HISS run on O vacancy in the near-interface region of amorphous Al2O3 on (001)-oriented bixbyite In2O3, 7.3 Å into the bixbyite In2O3 from interface 1, at a site bonded to 4 In (remark: one site in one model; the same calculation in HSE06 missed its lab check) finished: thermodynamic charge transition level ε(+1/0) above the valence-band maximum of bixbyite In2O3 = 3.38 eV
r²SCAN run on bcc W(110)/TiN(111)/bcc W(110) junction with 3 atomic layers of N-terminated rock-salt TiN, listed from the bottom up, matched at 10:9:10 surface cells, strained by up to 1.3%, close-packed rows parallel (remark: this method missed its lab check; an idealized interface) finished: work of adhesion Wad of the interface between TiN and the top W layer = 3.97 J m-2
r²SCAN with HSE06 band edges run on zinc-blende GeSi (F-43m), Ga on Ge's site, with the pure elements as reservoirs (remark: not checked against measurements) finished: defect formation enthalpy with the Fermi energy at midgap = 0.21 eV, most stable charge state with the Fermi level at midgap = -1 e
r²SCAN ΔSCF run on In2O3 in the amorphous state, O atom (neighbours In at 2.07 Å (which has 4 O), In at 2.11 Å (5 O), In at 2.17 Å (6 O); 2.59 Å from the defect) at an O vacancy holding one H (charge +1; as H on metal; the missing O was bonded to 3 In; nearest metals In at 1.9 Å, In at 2.3 Å, In at 2.4 Å, In at 3.4 Å and In at 4.0 Å) (remark: not checked against measurements; a learned potential made the glass; without the cell's charged background, about 0.2 eV higher per unit of positive charge) finished: O 1s core-level binding energy shift relative to the O average in the defect-free film = -0.04 eV
RPBE run on NiSi2 (Fm-3m), interstitial Ni (remark: the same calculation in r2SCAN missed its lab check on diffusion in compounds; which defect holds an off-stoichiometry is unsure) finished: Q (formation plus migration), stoichiometric crystal at 300 °C = 3.57 eV
r²SCAN-D4//ωB97X-D3(BJ) run on the gas-phase dissociative ionization e⁻ + LaI2(OH) → LaI(OH) + I⁺ + 2 e⁻ (remark: not checked against measurements; includes a large, rough spin-orbit shift) finished: thermodynamic threshold (T = 0 K) = 14.27 eV
r²SCAN+rVV10//rev-vdW-DF2 run on the reaction CH3CH(CH2)CH3* → CH3C(CH2)CH3* + H* on Al-terminated γ-TiAl(110) (remark: the same calculation in rev-vdW-DF2 missed its lab check; the slab's lower magnetic state isn't used) finished: transition-state energy relative to the adsorbed reactant = 0.90 eV
PBEsol on rescaled r²SCAN geometries run on ScAl intermetallic (Pm-3m, no. 221), bound F–vacancy pair, with the vacancy on the Al site,, F next to 1 Al and 4 Sc (remark: not checked against measurements) finished: interstitial F–vacancy binding energy without zero-point correction (positive = attractive) = 1.28 eV, F–vacancy binding energy (relative to interstitial F, positive for attraction, with r2SCAN ZPE correction) = 1.27 eV
HSE06 run on Si, pair made of substitutional C and substitutional S, charge +1, spin 1/2, about C3v symmetry, nucleus: Si with 4 Si at 2.36 Å, 7.19 Å from the atom with the most spin, mean of 3 alike (remark: sensitive to the k-mesh; the isotropic part lacks core polarization) finished: ²⁹Si principal hyperfine coupling constant (smallest in magnitude) = -2.64 MHz, ²⁹Si hyperfine parameter A2 (principal values ordered by magnitude) = -2.86 MHz, ²⁹Si HF tensor principal value Aii (largest in magnitude) = -5.03 MHz
ωB97M-V//ωB97X-D3(BJ) run on gas-phase dissociative ionization e⁻ + ZnEt(NH2) → Zn(NH2)⁺ + C2H5 + 2 e⁻ (remark: not checked against measurements) finished: thermodynamic threshold (T = 0 K) = 10.96 eV
r²SCAN+rVV10 run on MgCp2 adsorbed on amorphous InGaZnO4 with 6.9 OH per nm², coverage 0.86 per nm², intact (remark: partly dissociated, with a bond stretched by over 18%; one small patch, and a learned potential made the glass; the surface is metastable, as it has a lower form; a bond of the surface opens) finished: min. d(C–In), adsorbate C to surface In = 2.31 angstrom, min. d(Mg–O), adsorbate Mg to surface O = 2.00 angstrom, largest adsorption-induced change in Mg-C bond length = 2.123 angstrom, largest-magnitude change in C-C bond length on adsorption (signed) = 0.048 angstrom
HSE06 + Boltzmann transport with a constant mean free path run on Mo5Ge3C (P6_3/mcm, no. 193), r2SCAN structure (remark: the same calculation in r2SCAN missed its lab check; so anisotropic that a polycrystal's value can lie far from the mean) finished: low-field Hall coefficient R0 for H ∥ a at T = 295 K = -0.755 ×10⁻¹⁰ m³/C, weak-field ordinary Hall constant at 295 K for a c-axis field (positive if hole-like) = -9.63 ×10⁻¹⁰ m³/C, orientationally averaged weak-field ordinary Hall coefficient at 295 K = -3.71 ×10⁻¹⁰ m³/C
r²SCAN+rVV10 run on one zirconium atom on free-standing graphene with a six-atom hole (one ring) whose 6 rim atoms each carry one fluorine atom, where it lands finished: q_Bader(Zr) = 1.35 e, nearest-neighbour Zr–C distance = 2.09 angstrom, nearest-neighbour Zr–F distance = 2.29 angstrom
r²SCAN+rVV10 run on a free-standing (001) film of 8 cation layers cut from antipolar orthorhombic (Pbca) HfO2, indexed on a 10.0 × 5.2 × 5.0 Å cell, bare (remark: not checked against measurements) finished: mean cation–O bond length for 2-coordinate O at the surface = 1.97 angstrom, mean net Bader charge of surface O coordinated to 2 metal atoms = -1.22 e, mean cation–O bond length for 3-coordinate O at the surface = 2.11 angstrom, mean net Bader charge of surface O coordinated to 3 metal atoms = -1.30 e, mean cation–O bond length for 4-coordinate O at the surface = 2.18 angstrom, mean net Bader charge of surface O coordinated to 4 metal atoms = -1.33 e
vdW-DF2 run on Ti(NMe2)4 adsorbed on bare W(110), coverage 0.88 per nm², intact (remark: the same calculation in r2SCAN+rVV10 missed its lab check; at best metastable, as a reacted form is lower in r2SCAN+rVV10) finished: energy of adsorption, negative when adsorption is favorable = -1.70 eV
RPBE//rev-vdW-DF2 run on loss of a C atom from CH2C* to the Co/Si-terminated CoSi(100) surface, leaving CH2* + C* (remark: not checked against measurements; the surface itself rearranges) finished: reaction energy at infinite separation of the adsorbed species = 1.17 eV